First-principles data

Calculations on H2Tc2Ti3 in I4/mmm with r²SCAN, from the Fermi surface yield an average plasma frequency ωp of 4.17 eV. With r²SCAN, we obtain for MgSiZn in F-43m a cell volume per atom of 18.6 Å3/atom. Calculations on Ba2Ca(BO3)2 in C2/m with r²SCAN yield a static dielectric constant κ of 11.8. With strained cells' stresses (r²SCAN), we obtain for AlBaGeH in P3m1 (temperature: 300, bands: hse06, carriers: holes, doping: 19) a longitudinal modulus CL as entered in AMSET of 105 GPa. Calculations on F6Hg2Pb in Immm with r²SCAN yield a density ρ of 8.81 g cm⁻³, an energy relative to competing phases of -2 meV per atom and an E_coh per atom of 2.93 eV per atom. Calculations on InNaTe3Zn in Cc with r²SCAN yield a density ρ of 4.63 g cm⁻³ and an E_coh per atom of 2.63 eV per atom. With r²SCAN, we obtain for F6Mg2NaRb in R3 an E_form of -3.49 eV per atom. With r²SCAN, we obtain for H2Nb3Sn in P4_2/mmc an E_form of -0.29 eV per atom.